Simulation summary

When the AlCl₂(H₂O)-PH₂ cluster (model for AlP) at the second transition state of aqueous Al-P bond cleavage by acid hydrolysis with H₃O⁺ (3 further explicit waters, etchant at 1 mol/L, hydrolysis; at this point: Al-P breaks) is calculated with B3LYP-D4/C-PCM (remark: the vibrations don't confirm a saddle), the length of the Al–P bond to the leaving group is 3.180 Å and the imag. freq. (abs. value) is 26 cm^-1.

When the fourth TS on the aqueous pathway for H₃PO₄-induced Al–P bond cleavage in the Al(OH)₂(H₂O)–PH₂ cluster representing AlP (3 further explicit waters, etchant at 1 mol/L, a path on which the metal first binds the new group; at this point: Al-P breaks) is calculated with B3LYP-D4/C-PCM, the length of the Al–P bond to the leaving group is 2.983 Å and the imag. freq. (abs. value) is 59 cm^-1.